Simulation summary

With HSE06, we obtain for ordered In0.75Ga0.25Te0.25S0.75 in No. 6 (+1.5% biaxial (001) strain at constant perpendicular cell length) a computed E_gap of 1.87 eV. With r2SCAN, we obtain for ordered Rb0.5K0.5Ba0.5Sr0.5Br3 in No. 146 an average volume per atom of 41.9 Å³ per atom. With rSCAN, we obtain for Ba2PtCu in R3m (remark: doubtful: it includes the strain energy of another functional's geometry) a ΔEf of -0.46 eV atom⁻¹. Calculations on ordered Hg0.5Zn0.5Se in No. 160 with HSE06 yield an average volume per atom of 26.2 Å³ per atom. Calculations on RhAl4 in No. 166 with PBEsol yield a lowest Γ-point phonon frequency excluding acoustic modes (imaginary reported as negative) of 95.06 cm^-1. Calculations on Cu2TlGaSe4 in No. 121 with MACE-MPA-0+D3(BJ) (machine-learned potential) yield an isotropic shear modulus μ (Hill approximation) of 17.88 GPa, a Hill-averaged Young's modulus of 48.70 GPa, a C11 of 73.90 GPa, a C12 of 50.87 GPa, a C13 of 51.56 GPa and a C33 of 73.50 GPa. With PET-OMAD-S (machine-learned potential), we obtain for ordered Sc4ZrZn0.5Hg0.5 in No. 139 (under uniaxial strain of -2% in the [110] direction) an average volume per atom of 21.9 Å³ per atom. With rVV10, we obtain for MnAl in No. 123 (P = 5 GPa) a lowest Γ-point phonon frequency excluding acoustic modes (imaginary reported as negative) of 348.1 cm^-1. Calculations on GaAlB3N5 in No. 160 with HSE06 yield a bulk modulus B of 283 GPa. Calculations on Mg2In2O5 in No. 160 with r2SCAN yield an electron band mass of 0.28 m₀. With LDA, we obtain for ordered Ta0.5Nb0.5SiC2 in No. 156 (ε_biax = -4.5% in the (10-10) plane) (remark: doubtful) a density of states N(E) averaged over approximately EF ± 0.2 eV of 0.316 states/eV per atom. Calculations on ordered NaInS1.5Se0.5 in No. 5 with PBEsol yield an εs of 8.2.